Simulation summary

rhombohedral LaAlO3, (Mg(Al) + Si(Al)) complex by hybrid DFT (HSE06) (remark: a level of Mg_Al–Si_Al may be missing; shallow levels aren't counted) → highest stable charge state 2 e, min. stable charge state 0 e